Computed values

Task: estimate the HSE06 on r2SCAN geometries result for an In atom (bonded to 6 O; 3.15 Å from the defect) at interstitial H (charge -1; as a hydroxyl; nearest metals Ga at 2.4 Å, Ga at 2.4 Å, Zn at 2.5 Å, In at 3.1 Å and In at 3.2 Å) in amorphous InGaZnO4 generated with a cooling rate of 3 K/ps (remark: such values missed their lab check, which had only other elements; a learned potential made the glass; metals trap two of the electrons, and in HSE06 such forms are almost never as stable as charge +1; includes a lasting rearrangement of the glass).
Answer: QCC C_Q for In-115 275 MHz

Task: estimate the r2SCAN meta-GGA result for an In atom (bonded to 7 O; 3.66 Å from the defect) at an O vacancy holding one H (charge +1; as H on metal; the missing O was bonded to 3 In and 1 Zn; nearest metals In at 1.9 Å, In at 2.2 Å, In at 2.3 Å, Ga at 3.5 Å and Zn at 3.5 Å) in In-Ga-Zn oxide (amorphous, 2:1:1 metal atomic ratio) (remark: such values missed their lab check, which had only other elements; a learned potential made the glass; includes a lasting rearrangement of the glass).
Answer: QCC C_Q for In-115 -103 MHz and quadrupolar asymmetry parameter ηQ 0.75